First-principles data

Formula & Symmetry & Case & Functional & Remark & Result \\
\hline
bimolecular gas-phase exchange B(CH₃)₃ + GeH₄ → BH(CH₃)₂ + GeH₃CH₃ & - & - & ωB97X-D3(BJ) & - & 298 K reaction entropy at 1 bar 21.9 J/(mol K); ZPE contribution to the enthalpy of reaction 3.9 kJ/mol \\
CF₃CCHC(CF₂)O on θ-CuAl₂(101), Al/Cu termination & - & - & rev-vdW-DF2 & - & q_Bader(ads) -2.86 e; Δφ on adsorption at 1.88 nm² per adsorbate 0.44 eV; maximum harmonic vibrational wavenumber of the adsorbate 3053 cm-1 \\
hexafluoroacetylacetone (enol) adsorbed on bare wurtzite ZnO(10-10) & - & coverage 0.75 per nm², intact & HSE06-D3//r2SCAN+rVV10 & not checked against measurements; at best metastable, as a reacted form is lower in r2SCAN+rVV10 & energy of adsorption, negative when adsorption is favorable -1.93 eV \\
Mg/TiN(111) (single adatom, 1 ML NH adsorbed at next-layer N sites) & - & - & r2SCAN+rVV10 & an idealized termination & closest N separation at the diffusion saddle point (lowest-barrier hop) 2.08 angstrom; zTS − z_top(clean) for the lowest-barrier hop 0.49 angstrom; q_Bader at the saddle point of the easiest hop 0.98 e; adatom spin moment magnitude (Hirshfeld) at the lowest-barrier hopping saddle point 0.69 μ_B \\
amorphous In-Zn oxide (In:Zn = 1:5) & - & O atom (bonded to 4 Zn at 1.94 to 2.06 Å), defect-free, quenched sample 5 & LAK on r2SCAN geometries & such values missed their lab check; a learned potential made the glass & ¹⁷O quadrupolar coupling constant C_Q -3.04 MHz \\
amorphous mixed oxide of indium, gallium and zinc in the atomic proportions 3:2:1 & - & O atom (of a hydroxyl; neighbours Ga at 1.93 Å (which has 5 O), In at 2.23 Å (6 O); H at 0.987 Å; 0.99 Å from the defect) at interstitial H (charge +1; as a hydroxyl; nearest metals Ga at 2.4 Å, In at 2.6 Å, Ga at 2.7 Å, Ga at 3.1 Å and Ga at 3.2 Å) & r2SCAN ΔSCF & a learned potential made the glass; includes a lasting rearrangement of the glass; without the cell's charged background, about 0.2 eV higher per unit of positive charge & ΔBE(O 1s) relative to the O mean in the defect-free film 1.31 eV \\
Si-doped wurtzite AlN with Si on 6.25% of cation sites and charge-compensating vacancies on 2.08% of cation sites & - & (0001) film under -1% biaxial strain, one quasirandom Al₄₄Si₃N₄₈ supercell, lowest of the unconstrained polarization-reversal paths found, 48 f.u. reversed & DFT (r2SCAN) & not checked against measurements & polarization switching barrier 69.2 meV per formula unit \\
amorphous In-Zn-O with In:Zn = 5:1 & - & O atom (neighbours Zn at 2.03 Å (which has 4 O), In at 2.15 Å (6 O), In at 2.15 Å (6 O), In at 2.39 Å (6 O)), defect-free, melt-quenched sample 4 & LAK ΔSCF on r2SCAN geometries & not checked against measurements; a learned potential made the glass & ΔBE(O 1s) relative to the O mean in the defect-free film -0.20 eV \\
Ru & P6₃/mmc & Mo_Ru-C_i pair, 96-atom host supercell & PBEsol on rescaled r2SCAN geometries & not checked against measurements; only an order of magnitude, with no vibrational entropy & log₁₀ Keq for the pairing reaction X + Y ⇌ XY at 100 °C (dilute limit, concentrations normalized per host atom) 3.5; log₁₀ Keq for the pairing reaction X + Y ⇌ XY at 400 °C (dilute limit, concentrations normalized per host atom) 2.3 \\
amorphous Ga-Zn-O with Ga:Zn = 1:1 & - & O atom (bonded to 2 Ga and 1 Zn; 3.26 Å from the defect) at an O vacancy (charge 0; the missing O was bonded to 2 Ga and 1 Zn; nearest metals Ga at 1.4 Å, Zn at 1.9 Å, Ga at 2.0 Å, Ga at 3.3 Å and Ga at 3.4 Å) & LAK on r2SCAN geometries & such values missed their lab check; a learned potential made the glass & ¹⁷O quadrupolar coupling constant C_Q 4.69 MHz \\
a shorted capacitor of polar (Pca21) Hf0.5Zr0.5O2 (001) between O-ended RuO2(100) electrodes & - & 8 cation planes thick, ordered alloy, rutile RuO2 strained to fit the film, abrupt single-domain model, polarization counted from cubic fluorite, with 1/2 O removed for each outermost cation at its top interface, polarized away from the top interface & r2SCAN+rVV10 & not checked against measurements; sensitive to spin; sensitive to spin in the reference capacitor; the reference film became distorted at an interface & n-type Schottky barrier shift at the top interface with respect to the stoichiometric case -1.56 eV \\
Ni₃Al & Pm3̄m & L12, pulled along [100], free to relax laterally and in shear & DFT-PBEsol & - & [010] lateral strain at a longitudinal tensile strain of 1% -0.4 %; [010] lateral strain at a longitudinal tensile strain of 2.5% -0.9 %; [010] lateral strain at a longitudinal tensile strain of 5% -1.7 %; [010] lateral strain at a longitudinal tensile strain of 7.5% -2.4 %; [010] lateral strain at a longitudinal tensile strain of 10% -3.0 % \\
CHCHCHCHCCHCH on η2-CuAl(001), Al/Cu termination, axes chosen so that b < c < a & - & - & RPBE//rev-vdW-DF2 & the same calculation in rev-vdW-DF2 missed its lab check & reaction energy of formation from gaseous CH₄ and gaseous H₂ 10.21 eV \\
amorphous Ga2O3 & - & H atom (neighbours Ga at 1.54 Å (which has 3 O); nearest O at 2.46 and 2.55 Å) at an O vacancy holding one H (charge +1; as H on metal; the missing O was bonded to 3 Ga; nearest metals Ga at 1.8 Å, Ga at 2.1 Å, Ga at 2.4 Å, Ga at 3.2 Å and Ga at 3.5 Å) & LAK on r2SCAN geometries & such values missed their lab check, which had only other elements; a learned potential made the glass & ²H quadrupole coupling constant C_Q 0.084 MHz; ηQ 0.04 \\
amorphous mixed oxide of indium, gallium and zinc in the atomic proportions 1:3:2 & - & Ga atom (bonded to 4 O at 1.83 to 1.89 Å) (the lower in coupling of 2 such), defect-free, melt-quenched sample 8 & LAK on r2SCAN geometries & such values missed their lab check; a learned potential made the glass & gallium-71 quadrupolar coupling C_Q -7.7 MHz \\
TiAl3 & I4/mmm & interstitial S, under 1 bar each of H2S and H2, if no compound forms & RPBE on rescaled r2SCAN geometries & not checked against measurements & common logarithm of the equilibrium S-to-host atom ratio in solid solution at 100 °C -33.8; common logarithm of the equilibrium S-to-host atom ratio in solid solution at 400 °C -20.1; common logarithm of the equilibrium S-to-host atom ratio in solid solution at 800 °C -13.6 \\